Simulation summary

formula, symmetry, system, functional, remark, result
Y2PtTe, R-3m, "(11-20) facet, 4.1 Å film", DFT-r2SCAN, -, valence band maximum below the vacuum level 3.47 eV
Ta3W2Mo4, P-3m1, "Ti replacing Ta (Ti_Ta) (14-fold site), 1 in 12", DFT-PBEsol, -, density of states N(E) averaged over approximately E_F ± 0.4 eV 0.521 states/eV per atom
Sr2CdO3, Immm, -, MACE-MPA-0 (machine-learned potential), without LO-TO splitting, top zone-centre optical mode 379 cm⁻¹
Sn3Ge7Si2, Cm, "As replacing Ge (As_Ge) (site 3 of 7), 1 in 21", DFT-HSE06, -, density of states N(E) averaged over approximately E_F ± 0.4 eV 0.142 states/eV per atom
InSbS3, C2/m, "sheet, 2 layers", SevenNet-l3i5+D3(BJ) (machine-learned potential), -, cleavage energy E_cl 0.35 J/m^2
Ca2CuZn4Ge3, C222, "Ga replacing Ge (Ga_Ge) (4-fold site), 1 in 9", DFT-r2SCAN, -, density of states N(E) averaged over approximately E_F ± 0.4 eV 0.268 states/eV per atom
Ga6AlAs4Sb3, Cm, "Bi substituting for Sb (site 3 of 3), 1 in 9", DFT (LDA), doubtful: it includes the strain energy of another functional's geometry, energy of substitution 0.47 eV
FeTi2O5, Cmcm, "(001) facet, 20.0 Å film", DFT-HSE06, -, electron affinity 2.98 eV
W2TiSiC4, P3m1, "(11-20) facet, 8.0 Å film", r2SCAN+SOC, -, valence band maximum below the vacuum level 4.48 eV
Ba2YPdO6, Fm-3m, "neutral Ba self-interstitial (Ba_i), 40-atom cell", DFT-PBEsol, -, density of states N(E) averaged over approximately E_F ± 0.4 eV 0.555 states/eV per atom
Hf5WCu2, Fmmm, -, DFT-PBEsol, -, density of states N(E) averaged over approximately E_F ± 0.4 eV 0.993 states/eV per atom
Ti2Rh6B, Fm-3m, "neutral B-on-Rh antisite, 36-atom cell", DFT-HSE06, -, density of states N(E) averaged over approximately E_F ± 0.4 eV 0.369 states/eV per atom
La6InSn2, P-62m, "(10-10) facet, 22.6 Å film", DFT (LDA), -, work function φ 2.88 eV
AgIn12Bi6, R-3, "(10-11) facet, 16.2 Å film", DFT-r2SCAN, doubtful: it includes the strain energy of another functional's geometry, specific surface energy 0.23 J/m^2
ilmenite NiTiO3, R-3, "As substituting for Ni, 1 in 8", r2SCAN+rVV10, not the ground state, total spin magnetic moment of the cell 13 Bohr magnetons; highest spin moment of any atom 1.625 Bohr magnetons
Cr2Ti3CN4, R3m, -, DFT-r2SCAN, -, lattice constant a 2.999 Å; cell length c 36.08 Å
Cd7ZnS8, Imm2, "neutral Cd vacancy defect (Vac_Cd) (site 4 of 4), 32-atom cell", DFT-HSE06, -, calculated largest spacing between adjacent energy levels near the Fermi level 1.168 eV; calculated HOMO-LUMO energy gap ΔE_HL 0.000 eV
BaSr2IrO6, C2/m, -, DFT-r2SCAN, -, highest spin moment of any atom 1.668 Bohr magnetons
MgAg3In3, R-3, -, DFT-HSE06, -, calculated energy band gap 0.00 eV
InGa4As5, I-4m2, -, DFT-HSE06, -, volume per atom 24.0 Å³/atom
TiNbGe, P4/nmm, "(100) facet, 10.8 Å film", WC, -, density of states N(E) averaged over approximately E_F ± 0.2 eV 0.848 states/eV per atom
Ba2AuP, R3m, -, SevenNet-0 (machine-learned potential), -, G_VRH 11.31 GPa; Hill-averaged Young's modulus 28.96 GPa; elastic stiffness constant C11 35.42 GPa; elastic stiffness constant C12 12.31 GPa; elastic stiffness constant C13 16.41 GPa; elastic stiffness constant C33 37.44 GPa
Be2PN3, Cmc21, "As replacing N (As_N) (next to 3 Be and 1 P), 1 in 18", DFT-PBEsol, doubtful: the cell isn't fully relaxed, energy of substitution 6.37 eV
YAg6Al4, P-6m2, "neutral Ag self-interstitial (Ag_i), 33-atom cell", DFT-HSE06, -, density of states N(E) averaged over approximately E_F ± 0.4 eV 0.240 states/eV per atom